Simulation summary

r2SCAN meta-GGA run on Al3B3As4Sb2 (space group P3m1) finished: formation energy from the elements = 0.03 eV atom⁻¹
r2SCAN+D3(BJ) run on Zn4HfSn3O12 (space group P-1, No. 2) (remark: doubtful: it includes the strain energy of another functional's geometry) finished: formation energy from the elements = -2.02 eV atom⁻¹
HSE06 hybrid DFT run on AuInPd (space group R-3m) finished: formation energy from the elements = -0.30 eV atom⁻¹
r2SCAN meta-GGA run on Sc2O2S (space group P-3m1, No. 164) finished: formation energy from the elements = -3.35 eV atom⁻¹ [experiment: Sc2O2S (hexagonal, P63/mmc): formation enthalpy = -1828 kJ/mol, or -3.789 eV/atom (298 K)]